First-principles data

According to binary-encounter-Bethe (BEB) theory on G0W0 levels//ωB97X-D3(BJ), gaseous Hhfac (name: hexafluoroacetylacetone (enol)) (remark: not checked against measurements) has a total electron-impact ionization cross section at 12 eV of 0.134 Å², a total electron-impact ionization cross section at 15 eV of 0.602 Å², a total electron-impact ionization cross section at 20 eV of 2.76 Å², a total electron-impact ionization cross section at 30 eV of 8.14 Å², a total electron-impact ionization cross section at 50 eV of 14.3 Å² and a total electron-impact ionization cross section at 70 eV of 16.8 Å². According to B3LYP-D4/C-PCM, the intermediate in the aqueous cleavage of the Si-O bond of Si(CH3)(OH)2-OSiH3 (a cluster model of a low-k organosilicate) by HF2⁻ (no further explicit waters, etchant at 1 mol/L, associative path; at this point: adduct) has a Si-O bond distance (bond to the leaving group) of 1.685 Å, a silicon–fluorine distance in the new bond of 1.780 Å and a ∠(new bond, bond to LG) of 90 deg.